{"compound": "SnSr2 (001) surface", "space_group": "Pnma", "system": "20.0 Å film", "method": "PBEsol", "electron affinity (EA) [eV]": 2.40}